Simulation summary

formula	system	functional	remark	log10 of the forward rate constant from the adsorbed state (s⁻¹) at 250 °C
amorphous Si3N4 with surface densities of 4.3 NH2 and 4.3 NH per nm²	reaction Ru(C6H6)(chd) → Ru(C6H6)* + chd (Ru(C6H6)(chd) = (benzene)(1,3-cyclohexadiene)ruthenium) at a full inhibitor layer of acetic acid (bound by AcOH + NH2* → C2H3O2* + NH3; 4.3 per nm²), 1.16 nm² cell, gas at 10 Pa	transition-state theory on rev-vdW-DF2//r2SCAN+rVV10	not checked against measurements; from a constrained structure, not a true saddle; its edge-sharing tetrahedra may be unusually reactive; one patch of a glass that a learned potential made; the constraint may raise the top; the slab has a lower form; the true top may be higher; with estimated vibrations	-24.1